With r²SCAN, we obtain for Au<sub>4</sub>In<sub>3</sub>Sb [#25] a lattice constant a of 3.895 Å, a cell parameter along the b axis of 4.144 Å and a length of lattice vector c of 10.66 Å. Calculations on La3YSc2O9 [Cm] with r²SCAN yield a lattice constant a of 13.11 Å, a cell parameter along the b axis of 3.880 Å and a length of lattice vector c of 9.587 Å. Calculations on In<sub>7</sub>P<sub>2</sub>As<sub>3</sub>Sb<sub>2</sub> [#8] with r²SCAN yield a lattice constant a of 7.565 Å, a cell parameter along the b axis of 4.364 Å and a length of lattice vector c of 25.19 Å. Calculations on PtNi<sub>2</sub>Al<sub>3</sub> [#164] with r²SCAN yield a lattice constant a of 4.152 Å, a length of lattice vector c of 10.21 Å, a ρ of 8.572 g/cc, a mean nearest-neighbour distance of 2.488 Å and a minimum nearest-neighbour distance of 2.442 Å. With r²SCAN, we obtain for a substitutional Zn impurity at the Ga site (site 1 of 4) in Mg<sub>2</sub>Ga<sub>9</sub>Al [#123] (1 in every 18 substituted) (remark: doubtful: the k-mesh, or the interpolation on it, may be too coarse) a lattice constant a of 4.118 Å, a length of lattice vector c of 12.30 Å, an average distance from the impurity site to the 12 nearest atoms of 2.869 Å and a volumetric strain based on volume per atom of -0.920 %. With r²SCAN, we obtain for a substitutional Sn impurity at the S site in cooperite (PtS) (1 in every 16 substituted) a lattice constant a of 3.502 Å, a length of lattice vector c of 6.219 Å, an average distance from the impurity site to the 4 nearest atoms of 2.513 Å and a volumetric strain based on volume per atom of 2.128 %. With r²SCAN, we obtain for a substitutional Te impurity at the Sb site (site 2 of 6) in In<sub>3</sub>Ga<sub>5</sub>Sb<sub>8</sub> [#25] (1 in every 16 substituted) a lattice constant a of 4.505 Å, a cell parameter along the b axis of 9.002 Å, a length of lattice vector c of 12.49 Å, an average distance from the impurity site to the 4 nearest atoms of 2.844 Å and a volumetric strain based on volume per atom of 1.427 %. With rVV10, we obtain for a substitutional Al impurity at the Sn site (site 1 of 3) in Sn<sub>3</sub>PtS<sub>5</sub>Te<sub>3</sub> [#8] (1 in every 6 substituted) a lattice constant a of 25.17 Å, a cell parameter along the b axis of 3.771 Å, a length of lattice vector c of 6.693 Å, an average distance from the impurity site to the 6 nearest atoms of 2.684 Å and a volumetric strain based on volume per atom of -1.398 %. Calculations on a substitutional Br impurity at the S site (site 1 of 3) in HfSn<sub>2</sub>S<sub>6</sub> [#164] (1 in every 24 substituted) with r2SCAN+D3(BJ) yield a lattice constant a of 3.659 Å, a length of lattice vector c of 17.90 Å, an average distance from the impurity site to the 3 nearest atoms of 2.843 Å and a volumetric strain based on volume per atom of 1.400 %. With r²SCAN, we obtain for a substitutional Au impurity at the Ag site in chalcopyrite AgInTe<sub>2</sub> (1 in every 8 substituted) a lattice constant a of 6.509 Å, a length of lattice vector c of 12.83 Å, an average distance from the impurity site to the 4 nearest atoms of 2.753 Å and a volumetric strain based on volume per atom of -0.256 %. Calculations on Fe<sub>2</sub>PdNi [#139] with GGA-PBEsol yield a lattice constant a of 3.617 Å and a length of lattice vector c of 7.344 Å. Calculations on a substitutional Br impurity at the I site in CuI [#164] (1 in every 18 substituted) with r2SCAN+D3(BJ) yield a lattice constant a of 4.086 Å, a length of lattice vector c of 7.184 Å, an average distance from the impurity site to the 4 nearest atoms of 2.550 Å and a volumetric strain based on volume per atom of -0.757 %. Calculations on Ga<sub>5</sub>As<sub>4</sub>Sb [#119] with HSE yield a lattice constant a of 4.084 Å, a length of lattice vector c of 28.87 Å, a ρ of 5.310 g/cc, a mean nearest-neighbour distance of 2.489 Å and a minimum nearest-neighbour distance of 2.476 Å. Calculations on a substitutional Zn impurity at the Pt site (site 3 of 4) in Pt<sub>9</sub>Pd<sub>2</sub>Au [#123] (1 in every 36 substituted) with r²SCAN yield a lattice constant a of 3.950 Å, a length of lattice vector c of 11.80 Å, an average distance from the impurity site to the 12 nearest atoms of 2.749 Å and a volumetric strain based on volume per atom of -0.235 %. Calculations on a substitutional As impurity at the P site in BaMnP [#129] (1 in every 8 substituted) with GGA-PBEsol yield a lattice constant a of 3.787 Å, a length of lattice vector c of 10.17 Å, an average distance from the impurity site to the 4 nearest atoms of 2.380 Å and a volumetric strain based on volume per atom of 1.004 %. With r²SCAN, we obtain for P substituting for S (site 2 of 3) in Cd3Zn2S5 [C2] (6.67% P) a lattice constant a of 12.62 Å, a cell parameter along the b axis of 5.661 Å, a length of lattice vector c of 8.939 Å, an average distance from the impurity site to the 4 nearest atoms of 2.411 Å and a volumetric strain based on volume per atom of 0.115 %. With r²SCAN, we obtain for a substitutional Sr impurity at the Na site in cubic NaO<sub>3</sub>Cl (1 in every 8 substituted) a lattice constant a of 6.587 Å, an average distance from the impurity site to the 6 nearest atoms of 2.548 Å and a volumetric strain based on volume per atom of 2.119 %. Calculations on In<sub>4</sub>Se<sub>3</sub>S [#156] with r2SCAN+D3(BJ) yield a lattice constant a of 3.987 Å and a length of lattice vector c of 16.72 Å. Calculations on Ta<sub>2</sub>Mo<sub>3</sub> [#139] with r²SCAN yield a lattice constant a of 3.197 Å and a length of lattice vector c of 16.08 Å. With r²SCAN, we obtain for Y substituting for Sr in SrAl4O7 [C2/c] (1 in 4) a lattice constant a of 13.04 Å, a cell parameter along the b axis of 9.004 Å, a length of lattice vector c of 5.527 Å, an average distance from the impurity site to the 7 nearest atoms of 2.443 Å and a volumetric strain based on volume per atom of -1.090 %. Calculations on a substitutional Tl impurity at the In site (4-fold site) in orthorhombic Ba<sub>2</sub>In<sub>2</sub>O<sub>5</sub> (1 in every 8 substituted) with r²SCAN yield a lattice constant a of 16.85 Å, a cell parameter along the b axis of 6.124 Å, a length of lattice vector c of 5.985 Å, an average distance from the impurity site to the 4 nearest atoms of 2.161 Å and a volumetric strain based on volume per atom of 0.407 %. Calculations on Zr substituting for Ga in wurtzite GaN [P63mc] (1 in 18) with r²SCAN yield a lattice constant a of 3.223 Å, a length of lattice vector c of 5.239 Å, an average distance from the impurity site to the 4 nearest atoms of 2.064 Å and a volumetric strain based on volume per atom of 3.109 %. Calculations on Ti substituting for Sc (next to 6 C) in ScAl2CNO [R-3m] (1 in 6) with r²SCAN yield a lattice constant a of 3.200 Å, a length of lattice vector c of 44.69 Å, an average distance from the impurity site to the 6 nearest atoms of 2.305 Å and a volumetric strain based on volume per atom of -0.976 %. Calculations on a substitutional Hf impurity at the Ti site (site 1 of 2) in TiCo<sub>3</sub> [#12] (1 in every 9 substituted) with r²SCAN (remark: doubtful) yield a lattice constant a of 8.902 Å, a cell parameter along the b axis of 5.036 Å, a length of lattice vector c of 6.992 Å, an average distance from the impurity site to the 12 nearest atoms of 2.615 Å and a volumetric strain based on volume per atom of 1.137 %.